An ordered monolayer of the phosphonic acid C11H23O3P (R-PO(OH)2 → RPO3H* + H*, R = undec-10-enyl, H* on a surface anion) on bare monoclinic HfO2(001) (2.53 molecules per nm², 2 per cell) was studied in BEEF-vdW on rev-vdW-DF2 geometries (remark: this kind of calculation missed its lab check; such changes were mostly too negative; the surface may rebuild to a lower form; protons moved, so the layer isn't quite the equation's product; includes a rearrangement of the surface), where its work function shift ΔΦ on coating (vacuum-level step, excluding band bending) equals -1.80 eV.